First-principles data

Task: estimate the GAM result for the (10-11) surface of RuCo6 in R-3 (12.4 Å film).
Answer: net magnetization 1.79 μB per atom

Task: estimate the r2SCAN result for the (100) SrIr2Si2 surface in P4/nmm, no. 129 (6.2 Å film).
Answer: vacuum work function 3.72 eV